YB2C (space group Pbam), N substituting for B (next to 1 B and 2 C), 1 in 16; r2SCAN+SOC (remark: doubtful: it includes the strain energy of another functional's geometry); substitution energy 1.75 eV
MgSiO3 post-perovskite (space group Cmcm), Ta substituting for Mg, 1 in 12; N12 (remark: doubtful: it includes the strain energy of another functional's geometry); substitution energy 6.80 eV
monoclinic ZnIn6GeN8 (space group Pm, no. 6), substitutional Al impurity at the In site (site 6 of 6), 1/12 substitution; r2SCAN+D3(BJ)-ATM; substitution energy -2.81 eV
In7GaSe5S3, Ge substituting for In (site 1 of 7) in a sheet, 1 in 14; HSE06; substitution energy 1.87 eV
hexagonal BaNi3 (space group P63/mmc, no. 194), substitutional Y impurity at the Ba site, 1/8 substitution; PBEsol; substitution energy -0.42 eV
orthorhombic CBTSe (BaCu2SnSe4) (space group Ama2, no. 40), substitutional Ga impurity at the Sn site, 1/4 substitution; HSE06 (remark: doubtful: it includes the strain energy of another functional's geometry); substitution energy 0.10 eV
tetragonal Ag2Cu (space group P4/nmm, no. 129), substitutional Pb impurity at the Ag site (13-fold site), 1/16 substitution; SCAN+rVV10 (remark: doubtful: it includes the strain energy of another functional's geometry); substitution energy 0.51 eV
Ti4VAl2C3 (space group R3m), Si substituting for C (site 2 of 3), 1 in 12; BEEF-vdW (remark: doubtful: it includes the strain energy of another functional's geometry); substitution energy 3.76 eV
tetragonal La2Ga2Sn (space group P4/mbm, no. 127), substitutional Cd impurity at the Sn site, 1/6 substitution; HSE06; substitution energy 0.61 eV
hexagonal Ti4AlGeC2 (space group P-6m2, no. 187), substitutional Si impurity at the Ge site, 1/4 substitution; PET-MAD-S 1.6 (machine-learned potential); substitution energy 0.11 eV
rhombohedral PdAu (space group R-3m, no. 166), substitutional Cu impurity at the Au site, 1/16 substitution; PET-OMat-S (machine-learned potential); substitution energy -0.04 eV
orthorhombic Zr3WN6 (space group Cmc21, no. 36), substitutional vanadium impurity at the W site, 1/4 substitution; HSE06 (remark: doubtful: it includes the strain energy of another functional's geometry); substitution energy 0.30 eV
D019 Ti3Sn, substitutional As impurity at the Sn site, 1/6 substitution; r2SCAN; substitution energy -0.52 eV
tetragonal ScTiCu4GaAl (space group P4/mmm, no. 123), substitutional Zn impurity at the Cu site, 1/16 substitution; HSE06 (remark: doubtful: it includes the strain energy of another functional's geometry); substitution energy 0.32 eV
monoclinic NbWMoSe6 (space group Cm, no. 8), substitutional Bi impurity at the Se site (site 3 of 6), 1/18 substitution; mBEEF (remark: doubtful: it includes the strain energy of another functional's geometry); substitution energy 1.92 eV
monoclinic Pd2InO4 (space group C2/c, no. 15), substitutional Sn impurity at the In site, 1/4 substitution; AM05 (remark: doubtful: it includes the strain energy of another functional's geometry); substitution energy -0.93 eV